r2SCAN on r2SCAN+rVV10 geometries gives a Ti atom (in Cl3Ti; bonded to 3 Cl, and to 3 Ir of the surface) of the adsorbed product of the step TiCl4 → TiCl3* + Cl* on uncovered (111) face of iridium (surface concentration Γ = 0.98 nm⁻²) (remark: the product may have lower forms) a ground-state Bader charge of Ti of 1.77 e, a Bader charge on core-ionised Ti, counting the hole's positive charge of 1.42 e and a ΔN_Bader of the adsorbate (core-hole state minus ground state, overestimates charge transfer) of 1.19. HSE06 on r2SCAN geometries gives a Zn atom (bonded to 4 O; 2.43 Å from the defect) at interstitial H (charge -1; as a hydroxyl; nearest metals Ga at 2.3 Å, Zn at 2.4 Å, In at 3.0 Å, Ga at 3.1 Å and In at 3.1 Å) in a-InGaZnO (In:Ga:Zn = 1:1:2) (remark: such values missed their lab check; a learned potential made the glass; it may ionize in a larger cell; metals trap two of the electrons, and in HSE06 such forms are almost never as stable as charge +1) a ⁶⁷Zn quadrupole coupling constant (C_Q) of 11.6 MHz. ωB97X-D3(BJ) gives the gas-phase ligand exchange Mo((CH3)3CN)2Cl2 + AlH3 → MoH((CH3)3CN)2Cl + AlH2Cl an interatomic distance R(Mo-H) of the newly created bond in the first product of 1.70 Å, a Mayer bond order of the new Mo-H bond in the first product of 0.88, a partial atomic charge (Hirshfeld) on Mo in product 1 of 0.64 e, a d(Al–Cl) of the new bond in the second product of 2.10 Å, a BO_Mayer(Al–Cl) of the new bond in product 2 of 1.18 and a q_Hirshfeld(Al) in product 2 of 0.52 e. RPBE//r2SCAN+rVV10 gives the reaction Sc* + 3 F* + PMe3(g) → Sc vacancy + ScF3(PMe3)(g) at a top Sc atom (originally bonded to 6 F) on sixfold-coordinated site on ScF3(100) (surface unit cell of 1.62 nm²) (remark: not checked against measurements; includes a rearrangement of the surface; the vacancy's form may be peculiar to r2SCAN+rVV10) a ΔE_rxn per atom removed (overall reaction) of 3.13 eV.